Simulation summary

| Crystal | Symmetry | System | Theory | Remark | Result |
|---|---|---|---|---|---|
| Ag1 Ga1 Mg2 Te4 | I4̄2m | point defect Ga_Mg | DD-RSH-CAM | further charges may be stable | ε(-/+) − Ev 2.07 eV; Ec − ε(-/+) 0.59 eV |
| TeO3 | Pnna | (100) surface, ending in 2 O over O, from the bulk band edges | HSE | - | ionization potential (IP) 11.2 eV |
| C3 Eu4 I3 Li1 N6 | P6₃/mmc | (112̄1) surface plane, outermost layer N, subsurface I, Eu, N, LiC₂ (out of LiC₃), N, Eu, I, N and Eu₂I, from the bulk band edges | HSE | - | ionization potential (IP) 3.6 eV |
| Bi₂SiO₅ (bismuth metasilicate) | Cmc2₁ | point defect V_O, site 8b at 0.25 0.49 0.22 | r2SCAN with HSE06 band edges | further charges may be stable | 0–0 transition energy for hole capture starting from charge state 0 2.40 eV; E_rel (h⁺ capture at q = 0) 1.01 eV; mean phonon energy Eph for capture of a hole by the 0 charge state 37 meV; lower bound on the HR factor for hole capture at charge 0 27.7; classical activation energy for non-radiative capture of a hole by the defect with charge 0 0.48 eV; PL peak position for radiative hole capture by the 0 charge state 1.39 eV |